- O vacancy in the interfacial region between an amorphous Al₂O₃ film and the ZnO(11-20) substrate, 3.8 Å into the ZnO from interface 1, site bonded to 4 Zn: HSE06 hybrid DFT (remark: one site in one model; a metastable level; this method missed its lab check; includes rebonding) vertical level above valence band of ZnO (charge +1 to 0) 2.60 eV, relaxation energy after the vertical transition (charge +1 to 0) 1.22 eV, vertical level above valence band of ZnO (charge 0 to +1) 0.16 eV, relaxation energy after the vertical transition (charge 0 to +1) 1.22 eV, mass-weighted displacement ΔQ between the charge states (+1/0) 6.0 amu^½ Å